Computed values

crystal, space group, system, method, remark, result
titanium monosilicide, #62, "Al impurity, chemical potentials bounded by the elemental phases or spontaneous vacancy formation, competing compounds not considered", RPBE on r2SCAN geometries, the same calculation in r2SCAN missed its lab check, "equilibrium activation energy Q for diffusion via Si vacancies in the Ti-rich limit, measured from its lowest-energy site 3.87 eV; equilibrium activation energy for diffusion by the Si vacancy mechanism, relative to its most stable site (Si-rich limit) 5.35 eV"
titanium disilicide, #63, "Li impurity, chemical potentials bounded by the elemental phases or spontaneous vacancy formation, competing compounds not considered", RPBE on r2SCAN geometries, the same calculation in r2SCAN missed its lab check, "equilibrium activation energy Q for diffusion via Si vacancies in the Ti-rich limit, measured from its lowest-energy site 0.90 eV; equilibrium activation energy for diffusion by the Si vacancy mechanism, relative to its most stable site (Si-rich limit) 1.59 eV"
zirconium disilicide, #63, "Ca impurity, chemical potentials bounded by the elemental phases or spontaneous vacancy formation, competing compounds not considered", r2SCAN, this method missed its lab check, "equilibrium activation energy Q for diffusion via Si vacancies in the Zr-rich limit, measured from its lowest-energy site 0.80 eV; equilibrium activation energy for diffusion by the Si vacancy mechanism, relative to its most stable site (Si-rich limit) 3.92 eV"
tungsten disilicide, #139, "Ga impurity, chemical potentials bounded by the elemental phases or spontaneous vacancy formation, competing compounds not considered", optB86b-vdW on r2SCAN geometries, the same calculation in r2SCAN missed its lab check; may not be converged with the cell's size; this route is in doubt, "equilibrium activation energy Q for diffusion via Si vacancies in the W-rich limit, measured from its lowest-energy site 2.24 eV; equilibrium activation energy for diffusion by the Si vacancy mechanism, relative to its most stable site (Si-rich limit) 2.71 eV"
rhodium silicide, #62, "Cu impurity, chemical potentials bounded by the elemental phases or spontaneous vacancy formation, competing compounds not considered", RPBE on r2SCAN geometries, the same calculation in r2SCAN missed its lab check, "equilibrium activation energy Q for diffusion via Si vacancies in the Rh-rich limit, measured from its lowest-energy site 1.53 eV; equilibrium activation energy for diffusion by the Si vacancy mechanism, relative to its most stable site (Si-rich limit) 5.46 eV"
ruthenium monosilicide, #221, "In impurity, chemical potentials bounded by the elemental phases or spontaneous vacancy formation, competing compounds not considered", RPBE on r2SCAN geometries, the same calculation in r2SCAN missed its lab check, "equilibrium activation energy Q for diffusion via Si vacancies in the Ru-rich limit, measured from its lowest-energy site 1.92 eV; equilibrium activation energy for diffusion by the Si vacancy mechanism, relative to its most stable site (Si-rich limit) 2.39 eV"